formula  symmetry  case  theory  remark  result
RbSnInCl6  P312  (11-20) surface, 3.5 Å film  HSE06  -  calculated band gap 3.97 eV
tetragonal Pd12CuSn3  P4/mmm  substitutional gallium impurity at the tin site (GaSn) (site 1 of 2), 1 in 6  HSE06  -  substitution energy 0.32 eV
Sc2BiS  Pmmn  -  r2SCAN  -  volume 22.6 Å³/atom
InAlPSb  R3m  Mg substituting for In (next to 4 Sb), 1 in 8  HSE06  doubtful: it includes the strain energy of another functional's geometry  substitution energy -0.42 eV